r²SCAN with the gap of HSE06, with independent particles run on monoclinic GaAlS2 in C2/c finished: k (film, λ = 193 nm) = 1.81, n_film(193 nm) = 2.25
Boltzmann equation in PET-MAD, on a structure that the potential relaxed and DFT didn't run on rhombohedral LaZnGa2AlP4O in R3m, temperature: 300 finished: off-diagonal fraction κOD/κL at room temperature (phonon Boltzmann transport, MLFF) = 0.97 %, fraction of the scattering of heat-carrying phonons arising from four-phonon (4ph) processes at room temperature in a Boltzmann transport calculation with a machine learning interatomic potential (MLIP) = 5.9 %, MFP below which phonons contribute 50% of κ_lat at room temperature (ML potential, BTE) = 99.8 nm, a-axis lattice thermal conductivity at room temperature (BTE, machine-learned potential) = 15.14 W m⁻¹ K⁻¹, κL along b at room temperature (BTE, MLIP) = 15.14 W m⁻¹ K⁻¹, c-axis κ_lat at room temperature from Boltzmann transport with a machine-learned force field = 7.29 W m⁻¹ K⁻¹
r2SCAN run on orthorhombic LiAgGa2S4 in Pmn2_1 finished: mean atomic volume = 21 Å³/atom
rev-vdW-DF2 run on Sn(NH3)IF in P1 finished: net magnetization = 0.0 Bohr magnetons per atom